[ωB97M-V with measured sublimation enthalpies] reaction WF6(g) + 3/2 N2H4(g) → W(s) + 3/2 N2(g) + 6 HF(g) (remark: this method missed its lab check): ΔrH(298 K) = 0.65 eV
[ωB97M-V with measured sublimation enthalpies and rev-vdW-DF2's formation energy of the solid] reaction 2 Ni(Me-amd)2(g) + 3 SiH2I2(g) → Ni2Si(s) + 2 SiI3N(C(CH3)(NCH3))(CH3)(g) + 2 HMe-amd(g) + 2 H2(g), HMe-amd: N,N'-dimethylacetamidine, Me-amd: N,N'-dimethylacetamidinate (remark: this method missed its lab check): ΔrH(298 K) = -6.44 eV
[ωB97M(2) with measured sublimation enthalpies] reaction Cu(hfac)2(g) + 2 AlH3(N(CH3)3)(g) → Cu(s) + 2 AlH2(hfac)(g) + 2 N(CH3)3(g) + H2(g), hfac: hexafluoroacetylacetonate (remark: the same calculation in ωB97M-V missed its lab check): ΔrH(298 K) = -2.75 eV